[r2SCAN meta-GGA] Mg2VN3 [C2/m]: calculated band gap = 0.3 eV
[r2SCAN meta-GGA] scandium titanium nitride (ScTi3N4) [Pm-3m], spin-orbit: if heavy: lowest principal value of ρe-ph at 300 K from r2SCAN with any correction for spin-orbit interaction = 18.79 μΩ cm, resistivity along the most resistive direction divided by that along the least resistive (r²SCAN, any spin-orbit correction included) = 1.00, electron-phonon resistivity at 77 K in the Ziman approximation = 1.53 μΩ cm, d ln ρe-ph/dT at T = 300 K (r2SCAN, SOC-corrected where applicable) = 0.433 % per K, r2SCAN Drude scattering time τ of electrons at 300 K, including any SOC correction = 5.6 fs, r2SCAN plasma energy including any spin-orbit correction = 6.79 eV